NdZnGa [P63mc, #186] / r2SCAN / calculated density 7.11 g/cm^3 / E_hull (compound itself excluded from the hull) -35 meV/atom / total density of states (TDOS) at EF 0.11 per eV per atom
dizirconium silicide [I4/mcm, #140] / r2SCAN+rVV10 / magnetic moment per atom 0.00 μ_B/atom
ZnMo2O4 [Fd-3m, #227], (111) surface / r2SCAN+U / cation-site NH3 adsorption energy -1.72 eV
La(CN2)Cl [P21/m] / r2SCAN+rVV10 / shear modulus μ 41 GPa / modulus of elasticity in tension 106 GPa